Calculated properties

- isolated Be⁰–S⁰ atom pair, most stable electronic state found, E = 0 for the dissociated atoms: scalar-relativistic ωB97M-V (remark: not checked against measurements) interatomic potential at 1.3 Å 1.755 eV, interatomic potential at 1.4 Å -0.854 eV, interatomic potential at 1.5 Å -2.373 eV
- an isolated pair of neutral Pd and Pb atoms, lowest electronic state found, relative to the separate atoms: scalar-relativistic PBE0 (remark: not checked against measurements) interatomic potential at 0.4 Å 8357.9 eV, interatomic potential at 0.45 Å 5840.2 eV, interatomic potential at 0.5 Å 4215.8 eV, interatomic potential at 0.6 Å 2356.4 eV, interatomic potential at 0.7 Å 1364.0 eV, interatomic potential at 0.8 Å 808.7 eV